Computed values

crystal  system  theory  remark  result
amorphous In-Ga-Zn oxide (In:Ga:Zn = 1:1:2)  O atom (bonded to 1 In and 2 Ga; 3.17 Å from the defect) at interstitial H (charge +1; as a hydroxyl; nearest metals In at 2.5 Å, Zn at 2.5 Å, In at 2.7 Å, In at 2.7 Å and Zn at 2.7 Å)  r2SCAN  such values missed their lab check; a learned potential made the glass  quadrupole coupling C_Q of ¹⁷O 5.53 MHz; field-gradient asymmetry η 0.53
hydroxyl-covered (0001) face of alpha-Al$_2$O$_3$ bearing 15.3 bridged OH groups per square nanometre  Zr atom (bonded to 4 Cl, and to 3 O of the surface) of intact adsorbed ZrCl4, coverage 0.73 × 10¹⁴ cm⁻²  HSE06 ΔSCF on r²SCAN+rVV10 geometries  its lab check passed, but had no case like this; its calibration, in a metal, may not carry over; less sure for a transition metal in a compound  core-level Zr 3d5/2 binding energy (from the vacuum level of the adsorbate-free surface, calibrated to one measured line) 186.49 eV